Q: What does rev-vdW-DF2 give for cyclo[C(CCH₂)CHCH(O)CHCH]* + O* → cyclo[C(CCH)CHCH(O)CHCH]* + OH* on Ru(10-11)?
A: The d(C–H) at the transition state for the bond being cleaved is 1.44 Å, the hydrogen-oxygen distance in the activated complex (bond being formed) is 1.25 Å, the magnitude of the TS imaginary frequency with the slab atoms held fixed is 1540 1/cm, the net Bader charge of the adsorbate at the transition state is -2.00 e and the zero-point vibrational energy correction to the forward reaction barrier is -0.12 eV.

Task: estimate the rev-vdW-DF2 result for the reaction CH2CH* → CH2C* + H* on Ir(111).
Answer: d(C–H) at the transition state for the bond being cleaved 1.39 Å, magnitude of the TS imaginary frequency with the slab atoms held fixed 497 1/cm, net Bader charge of the adsorbate at the transition state -0.26 e and zero-point vibrational energy correction to the forward reaction barrier -0.10 eV

Task: estimate the rev-vdW-DF2 result for the reaction CH2CCH* → CHCCH* + H* on Mo(110).
Answer: d(C–H) at the transition state for the bond being cleaved 1.44 Å, magnitude of the TS imaginary frequency with the slab atoms held fixed 908 1/cm, net Bader charge of the adsorbate at the transition state -1.65 e and zero-point vibrational energy correction to the forward reaction barrier -0.17 eV

Q: What does rev-vdW-DF2 give for *CHCHCHCHCHCH + *O → *CHCHCHCHCHC + *OH on Rh(111)?
A: The d(C–H) at the transition state for the bond being cleaved is 1.43 Å, the hydrogen-oxygen distance in the activated complex (bond being formed) is 1.28 Å, the magnitude of the TS imaginary frequency with the slab atoms held fixed is 1725 1/cm, the net Bader charge of the adsorbate at the transition state is -1.12 e and the zero-point vibrational energy correction to the forward reaction barrier is -0.18 eV.